- gaseous NiPr, name: isopropylnitrene: binary-encounter-Bethe (BEB) theory on G0W0 levels//ωB97X-D3(BJ) (remark: this method missed its lab check) maximum of the total ionization cross section σ_ion(E) for electron collisions 10.2 Å²
- gaseous SiMe3(SH), name: trimethyl(sulfanyl)silane: binary-encounter-Bethe (BEB) theory on Hartree-Fock orbitals with an ωB97M-V threshold (remark: this method missed its lab check) maximum of the total ionization cross section σ_ion(E) for electron collisions 15.8 Å²
- gaseous TaO2H, name: hydridodioxotantalum: binary-encounter-Bethe (BEB) theory on G0W0 levels//ωB97X-D3(BJ) (remark: not checked against measurements) maximum of the total ionization cross section σ_ion(E) for electron collisions 8.64 Å², electron energy at the ionization cross section maximum 82 eV
- gaseous Ga(NH2)(NHtBu)2, name: amidobis(tert-butylamido)gallium: binary-encounter-Bethe (BEB) theory on G0W0 levels//ωB97X-D3(BJ) (remark: this method missed its lab check) maximum of the total ionization cross section σ_ion(E) for electron collisions 34.6 Å²
- gaseous ZrCl3(OiPr), name: trichloro(isopropoxo)zirconium: binary-encounter-Bethe (BEB) theory on G0W0 levels//ωB97X-D3(BJ) (remark: not checked against measurements) maximum of the total ionization cross section σ_ion(E) for electron collisions 24.3 Å², electron energy at the ionization cross section maximum 74 eV
- gaseous InMe2(OiPr), name: isopropoxodimethylindium: binary-encounter-Bethe (BEB) theory on G0W0 levels//ωB97X-D3(BJ) (remark: this method missed its lab check) maximum of the total ionization cross section σ_ion(E) for electron collisions 22.0 Å²
- gaseous CoCp(thf), name: (cyclopentadienyl)(tetrahydrofuran)cobalt: binary-encounter-Bethe (BEB) theory on Hartree-Fock orbitals with an ωB97M-V threshold (remark: not checked against measurements) maximum of the total ionization cross section σ_ion(E) for electron collisions 26.0 Å², electron energy at the ionization cross section maximum 82 eV
- gaseous SiF4(NH3), name: amminetetrafluorosilicon: binary-encounter-Bethe (BEB) theory on Hartree-Fock orbitals with an ωB97M-V threshold (remark: this method missed its lab check; its ionization threshold is unsure) maximum of the total ionization cross section σ_ion(E) for electron collisions 8.43 Å²